formula, method, total energy change from the initial state [eV]
"ZrO2: monoclinic ZrO2 with 1 C added and 3 O removed, in charge state −1, structure ee7a66", PBEsol, 0.64
"AlN: AlN with 1 C, 2 Sc and 1 H added, and 2 Al and 1 N removed, in charge state +1, structure 41a9af", PBEsol, 0.74
"Si: the Si(001) surface with 1 B and 1 C added, structure 9dd820", r²SCAN, -0.37
"GaN defect with Δn_C = +1, Δn_O = +1 and Δn_N = −1 (q = +2, config. 170041)", PBEsol, -1.30
"In2O3: In2O3 with 1 Ga, 1 O and 1 H added, and 1 In removed, in charge state +1, structure 5a73bb", r²SCAN, -0.37
"SiC: 4H-SiC with 1 N added, and 1 C and 1 Si removed, in charge state −1, structure 7d635b", PBEsol, 3.23
"HfO2: monoclinic HfO2 with 2 N and 1 O added, structure 9dea68", PBEsol, 0.34
"Al2O3: the α-Al2O3(0001) surface with 1 O and 3 H added, structure 4775a2", r²SCAN, -0.88
"InP: InP with 3 P removed, in charge state +1, structure 1de7a9", r²SCAN, -0.35
"Cu: the Cu(111) surface with 1 Cu, 2 O and 1 S added, structure d2eada", PBEsol, -0.48
"TiN: the TiN(001) surface with 3 O added, structure b9c57a", PBEsol, 0.12
"Ge: the Ge(001) surface with 3 P and 3 H added, structure b509d9", PBEsol, 0.11
"BN: monolayer hexagonal BN with 1 B, 1 F and 1 O added, and 2 N removed, structure 1ad68a", PBEsol, 2.09
"MgO: MgO with 1 B, 1 C and 1 H added, and 1 O removed, in charge state +2, structure 56b2bd", PBEsol, 2.85
"ML MoS2 structure no. 547479 (additional atoms: 2 Mo, 1 Pd)", PBEsol, -3.49
"Ru: the Ru(0001) surface with 1 C and 3 O added, structure 8cd973", PBEsol, -0.39